Computed values

Formula  Symmetry  Method  Enthalpy of mixing ΔH_mix from the Cm end members Cd4Zn2Se5Te and Cd4Hg2Se5Te [meV/atom]
monoclinic Cd4ZnHgSe5Te  Cm  HSE06  4.067